Computed values

According to scalar-relativistic r2SCAN, an isolated neutral Ru–Pd atom pair (lowest-lying state found, measured from the free-atom dissociation limit) (remark: not checked against measurements) has an interatomic potential at 0.35 Å of 8101.7 eV, an interatomic potential at 0.4 Å of 5554.9 eV, an interatomic potential at 0.45 Å of 3946.6 eV, an interatomic potential at 0.5 Å of 2902.0 eV, an interatomic potential at 0.6 Å of 1656.4 eV and an interatomic potential at 0.7 Å of 962.7 eV. According to scalar-relativistic Hartree-Fock, an isolated neutral Cr–Se atom pair (lowest-lying state found, measured from the free-atom dissociation limit) (remark: not checked against measurements) has an interatomic potential at 0.6 Å of 750.7 eV, an interatomic potential at 0.7 Å of 459.5 eV, an interatomic potential at 0.8 Å of 289.1 eV, an interatomic potential at 0.9 Å of 182.7 eV, an interatomic potential at 1 Å of 115.8 eV and an interatomic potential at 1.1 Å of 73.17 eV. At the scalar-relativistic CCSD(T) level, an isolated neutral Cu–Kr atom pair (lowest-lying state found, measured from the free-atom dissociation limit) (remark: not checked against measurements) shows an interatomic potential at 2.4 Å of 0.294 eV and an interatomic potential at 2.6 Å of 0.165 eV. At the scalar-relativistic Hartree-Fock level, an isolated neutral Si–Mn atom pair (lowest-lying state found, measured from the free-atom dissociation limit) (remark: not checked against measurements) shows an interatomic potential at 1.6 Å of 7.517 eV, an interatomic potential at 1.8 Å of 3.141 eV and an interatomic potential at 2 Å of 0.779 eV. At the scalar-relativistic CCSD(T) level, an isolated pair of neutral H and Se atoms (lowest electronic state found, relative to the separate atoms) (remark: not checked against measurements) shows an interatomic potential at 1.2 Å of -2.140 eV. According to scalar-relativistic CCSD(T), an isolated neutral C–Ne atom pair (lowest-lying state found, measured from the free-atom dissociation limit) (remark: not checked against measurements) has an interatomic potential at 0.3 Å of 670.4 eV, an interatomic potential at 0.35 Å of 478.0 eV, an interatomic potential at 0.4 Å of 342.4 eV, an interatomic potential at 0.45 Å of 246.4 eV, an interatomic potential at 0.5 Å of 178.7 eV and an interatomic potential at 0.6 Å of 96.75 eV. At the scalar-relativistic MP2 level, an isolated neutral C–Hg atom pair (lowest-lying state found, measured from the free-atom dissociation limit) (remark: not checked against measurements) shows an interatomic potential at 0.5 Å of 773.9 eV, an interatomic potential at 0.6 Å of 436.0 eV, an interatomic potential at 0.7 Å of 249.9 eV, an interatomic potential at 0.8 Å of 146.9 eV, an interatomic potential at 0.9 Å of 88.71 eV and an interatomic potential at 1 Å of 54.62 eV. At the scalar-relativistic r2SCAN level, an isolated neutral F–Ni atom pair (lowest-lying state found, measured from the free-atom dissociation limit) (remark: not checked against measurements) shows an interatomic potential at 0.4 Å of 967.2 eV, an interatomic potential at 0.45 Å of 670.6 eV, an interatomic potential at 0.5 Å of 474.8 eV, an interatomic potential at 0.6 Å of 253.6 eV, an interatomic potential at 0.7 Å of 144.8 eV and an interatomic potential at 0.8 Å of 85.76 eV. According to scalar-relativistic CCSD(T), an isolated neutral He–Ta atom pair (lowest-lying state found, measured from the free-atom dissociation limit) (remark: not checked against measurements; lacks spin-orbit coupling, which matters here) has an interatomic potential at 1.2 Å of 8.537 eV, an interatomic potential at 1.3 Å of 5.372 eV, an interatomic potential at 1.4 Å of 3.388 eV, an interatomic potential at 1.5 Å of 2.167 eV, an interatomic potential at 1.6 Å of 1.431 eV and an interatomic potential at 1.8 Å of 0.740 eV. According to scalar-relativistic PBE0, an isolated pair of neutral B and In atoms (lowest electronic state found, relative to the separate atoms) (remark: not checked against measurements) has an interatomic potential at 0.9 Å of 68.93 eV, an interatomic potential at 1 Å of 44.51 eV, an interatomic potential at 1.1 Å of 29.28 eV, an interatomic potential at 1.2 Å of 19.28 eV, an interatomic potential at 1.3 Å of 12.48 eV and an interatomic potential at 1.4 Å of 7.752 eV. According to scalar-relativistic Hartree-Fock, an isolated neutral K–Ru atom pair (lowest-lying state found, measured from the free-atom dissociation limit) (remark: not checked against measurements) has an interatomic potential at 0.6 Å of 863.2 eV, an interatomic potential at 0.7 Å of 521.8 eV, an interatomic potential at 0.8 Å of 311.6 eV, an interatomic potential at 0.9 Å of 189.3 eV, an interatomic potential at 1 Å of 119.8 eV and an interatomic potential at 1.1 Å of 78.92 eV. At the scalar-relativistic MP2 level, an isolated neutral K–Te atom pair (lowest-lying state found, measured from the free-atom dissociation limit) (remark: not checked against measurements) shows an interatomic potential at 0.6 Å of 1020.9 eV, an interatomic potential at 0.7 Å of 609.3 eV, an interatomic potential at 0.8 Å of 386.4 eV, an interatomic potential at 0.9 Å of 257.5 eV, an interatomic potential at 1 Å of 176.4 eV and an interatomic potential at 1.1 Å of 122.3 eV. At the scalar-relativistic ωB97M-V level, an isolated pair of neutral Se and Rh atoms (lowest electronic state found, relative to the separate atoms) (remark: not checked against measurements) shows an interatomic potential at 1.3 Å of 38.89 eV, an interatomic potential at 1.4 Å of 22.94 eV, an interatomic potential at 1.5 Å of 12.82 eV, an interatomic potential at 1.6 Å of 6.357 eV, an interatomic potential at 1.8 Å of -0.284 eV and an interatomic potential at 2 Å of -2.614 eV. According to scalar-relativistic LDA, an isolated neutral Cs–Hf atom pair (lowest-lying state found, measured from the free-atom dissociation limit) (remark: not checked against measurements) has an interatomic potential at 0.4 Å of 8430.9 eV, an interatomic potential at 0.45 Å of 5810.9 eV, an interatomic potential at 0.5 Å of 4140.6 eV, an interatomic potential at 0.6 Å of 2258.4 eV, an interatomic potential at 0.7 Å of 1288.3 eV and an interatomic potential at 0.8 Å of 762.8 eV. At the scalar-relativistic Hartree-Fock level, an isolated pair of neutral Ru and Au atoms (lowest electronic state found, relative to the separate atoms) (remark: not checked against measurements) shows an interatomic potential at 0.4 Å of 7869.4 eV, an interatomic potential at 0.45 Å of 5468.2 eV, an interatomic potential at 0.5 Å of 3896.6 eV, an interatomic potential at 0.6 Å of 2135.1 eV, an interatomic potential at 0.7 Å of 1234.6 eV and an interatomic potential at 0.8 Å of 723.6 eV. According to scalar-relativistic PBE0, an isolated neutral Be–Zn atom pair (lowest-lying state found, measured from the free-atom dissociation limit) (remark: not checked against measurements) has an interatomic potential at 2.4 Å of -0.001 eV. According to scalar-relativistic PBE0, an isolated neutral K–Au atom pair (lowest-lying state found, measured from the free-atom dissociation limit) (remark: not checked against measurements) has an interatomic potential at 1.3 Å of 42.49 eV, an interatomic potential at 1.4 Å of 27.72 eV, an interatomic potential at 1.5 Å of 17.98 eV, an interatomic potential at 1.6 Å of 11.52 eV, an interatomic potential at 1.8 Å of 4.265 eV and an interatomic potential at 2 Å of 0.799 eV. At the scalar-relativistic PBE0 level, an isolated neutral Mn–Zn atom pair (lowest-lying state found, measured from the free-atom dissociation limit) (remark: not checked against measurements) shows an interatomic potential at 2 Å of 1.980 eV, an interatomic potential at 2.2 Å of 1.076 eV, an interatomic potential at 2.4 Å of 0.469 eV, an interatomic potential at 2.6 Å of 0.154 eV and an interatomic potential at 2.8 Å of 0.000 eV. At the scalar-relativistic Hartree-Fock level, an isolated neutral Ag–Re atom pair (lowest-lying state found, measured from the free-atom dissociation limit) (remark: not checked against measurements) shows an interatomic potential at 0.4 Å of 7898.2 eV, an interatomic potential at 0.45 Å of 5454.4 eV, an interatomic potential at 0.5 Å of 3866.5 eV, an interatomic potential at 0.6 Å of 2097.5 eV, an interatomic potential at 0.7 Å of 1203.9 eV and an interatomic potential at 0.8 Å of 703.8 eV. According to scalar-relativistic CCSD(T), an isolated pair of neutral He and Tc atoms (lowest electronic state found, relative to the separate atoms) (remark: not checked against measurements) has an interatomic potential at 1.3 Å of 4.856 eV, an interatomic potential at 1.4 Å of 3.464 eV, an interatomic potential at 1.5 Å of 2.690 eV, an interatomic potential at 1.6 Å of 2.177 eV, an interatomic potential at 1.8 Å of 1.267 eV and an interatomic potential at 2 Å of 0.826 eV. At the scalar-relativistic ωB97M-V level, an isolated neutral Sb–Re atom pair (lowest-lying state found, measured from the free-atom dissociation limit) (remark: not checked against measurements; lacks spin-orbit coupling, which matters here) shows an interatomic potential at 1.8 Å of 8.082 eV, an interatomic potential at 2 Å of 1.559 eV, an interatomic potential at 2.2 Å of -0.801 eV and an interatomic potential at 2.4 Å of -1.406 eV. According to scalar-relativistic Hartree-Fock, an isolated neutral K–Rb atom pair (lowest-lying state found, measured from the free-atom dissociation limit) (remark: not checked against measurements) has an interatomic potential at 0.25 Å of 7727.5 eV, an interatomic potential at 0.3 Å of 5057.7 eV, an interatomic potential at 0.35 Å of 3515.4 eV, an interatomic potential at 0.4 Å of 2532.5 eV, an interatomic potential at 0.45 Å of 1798.3 eV and an interatomic potential at 0.5 Å of 1309.0 eV. At the scalar-relativistic r2SCAN level, an isolated neutral Mo–Hg atom pair (lowest-lying state found, measured from the free-atom dissociation limit) (remark: not checked against measurements) shows an interatomic potential at 0.4 Å of 7688.8 eV, an interatomic potential at 0.45 Å of 5361.8 eV, an interatomic potential at 0.5 Å of 3823.6 eV, an interatomic potential at 0.6 Å of 2098.1 eV, an interatomic potential at 0.7 Å of 1223.6 eV and an interatomic potential at 0.8 Å of 726.7 eV. At the scalar-relativistic r2SCAN level, an isolated neutral Ru–Ag atom pair (lowest-lying state found, measured from the free-atom dissociation limit) (remark: not checked against measurements) shows an interatomic potential at 2.4 Å of -1.471 eV.